Calculated properties

When rhombohedral PbHg<sub>3</sub>S<sub>2</sub>Te<sub>2</sub> (No. 160) is calculated with r²SCAN+rVV10, the mean atomic volume is 32.1 Å^3/atom.
When tetragonal V<sub>5</sub>Mo<sub>2</sub> intermetallic (No. 139) (P = 10 GPa) is calculated with HSE06, the mean atomic volume is 13.1 Å^3/atom.